Crystal	System	Theory	Remark	Result
Si(100)-(2×1), with one H on each dimer atom	band of the C-H stretch of CH bonded to two C and Ru (5 modes per cell) at the reacting site after the step Si-H* + RuCp2 → Si-Ru(C5H5)* + CpH, 1.2 nm² cell	r2SCAN+rVV10	the product may have lower forms	mean internuclear distance r of the bonds taking part in the stretch 1.080 angstrom; longitudinal interatomic force constant (Cartesian IFC) of the bond 34.1 eV/Å²
amorphous SiO2 with 4.1 OH per nm²	band of the Si-O stretch of OH bonded to Si (mixed with the motion of the slab's own bonds; the lower in wavenumber of 2 such; one mode per cell) at the reacting site after the step O-H* + SiMe2(NMe2)2 → O-SiMe(NMe2)2* + CH4, 1.5 nm² cell	r2SCAN+rVV10	one small patch, and a learned potential made the glass; the product may have lower forms	mean internuclear distance r of the bonds taking part in the stretch 1.626 angstrom; longitudinal interatomic force constant (Cartesian IFC) of the bond 25.9 eV/Å²; proportion of the band due to the named motion 70 %